Task: estimate the r2SCAN+rVV10 result for polar orthorhombic (Pca21) Hf0.5Zr0.5O2 with Y on 6.25% of the cation sites and compensating vacancies on 1.56% of the O sites ((111) film at 0% biaxial strain, one quasi-random Hf15Zr15Y2O63 cell, uniform polarization reversal with the polar and spacer layers swapping roles) (remark: not checked against measurements).
Answer: polarization switching barrier 48.1 meV per formula unit, energy of the switched state referenced to the as-built state, dopants staying on the same sites 16.8 meV per formula unit, ferroelectric polarization Ps along c, half of the total reversal 2P_s 48.6 μC/cm2 and out-of-plane spontaneous polarization 28.3 μC/cm2

Q: What does HSE06 on r2SCAN+rVV10 geometries give for wurtzite-type AlN with indium on 8.33% of the cation sites, filling adjoining basal planes sequentially (stress-free, Al44In4N48 cell, uniform polarization reversal through the layered hexagonal structure) (remark: not checked against measurements)?
A: The polarization switching barrier is 271.8 meV per formula unit.